DFT results

TbNi2P2 (I4/mmm) was studied in r²SCAN, where its Tb 5d PDOS per atom integrated over occupied states equals 2.4, its mean energy of the filled terbium 5d states measured from the Fermi level equals -3.82 eV, its Ni 3d PDOS per atom integrated over occupied states equals 8.9, its mean energy of the filled nickel 3d states measured from the Fermi level equals -2.52 eV, its P 3p PDOS per atom integrated over occupied states equals 3.7 and its mean energy of the filled phosphorus 3p states measured from the Fermi level equals -5.32 eV.
Within r²SCAN, La6Mg2CO (Fm-3m) is found to have an unscreened plasma frequency of 3.60 eV, a vF,rms of 3.92 ×10⁵ m/s and a ρ·λ of 15.7 ×10⁻¹⁶ Ω m².